Calculated properties

[PBEsol] NaCl-type hafnium monoxide, on the lattice of HfC (remark: without LO-TO splitting): highest phonon wavenumber at q = 0 (without LO–TO splitting) = 309 cm^-1
[PBEsol] antimony arsenide (R3m, rhombohedral), +3% shear strain between [11-20] and [0001] (remark: without LO-TO splitting): highest phonon wavenumber at q = 0 (without LO–TO splitting) = 170 cm^-1